{"formula": "Al₂Pb₂S₃", "sg": "#164", "xc": "r²SCAN", "calculated bandgap energy [eV]": 0.00}
{"formula": "PdCuCs₂I₅", "sg": "#123", "case": "(111) face", "xc": "r²SCAN", "remark": "perhaps lowered by a distortion", "surface formation energy [J/m²]": 0.07}
{"formula": "In₂IrLi", "sg": "#225", "xc": "r²SCAN", "surface energy weighted by Wulff facet area fractions [J/m²]": 0.96, "equilibrium crystal shape (ECS) flatness": 1, "elongation of the equilibrium morphology": 1, "sphericity Ψ of the equilibrium particle shape": 0.95, "formation energy ΔE_f for a 5 nm crystallite [eV atom⁻¹]": -0.276}
{"formula": "CoBaN", "sg": "#62", "xc": "r²SCAN", "ΔH_f [eV atom⁻¹]": -0.55}
{"formula": "CuTcO4", "sg": "I41/a", "xc": "r²SCAN", "elastic shear modulus [GPa]": 19, "Young's modulus [GPa]": 48}
{"formula": "Ta₂SrO₆", "sg": "#123", "case": "(100) face, on: cation", "xc": "r²SCAN", "H₂O adsorption energy at a metal or metalloid cation site [eV]": -0.85, "NH₃ adsorption energy at a metal or metalloid cation site [eV]": -1.12, "E_ads(H₂O) − E_ads(NH₃) on a metal or metalloid ion [eV]": 0.27}
{"formula": "Li2HfCl6", "sg": "R-3", "xc": "r2SCAN+D4", "cell volume per atom [Å³ per atom]": 22.7}
{"formula": "IrBaTe₂", "sg": "#129", "xc": "r²SCAN", "cell volume per atom [Å³ per atom]": 30.5}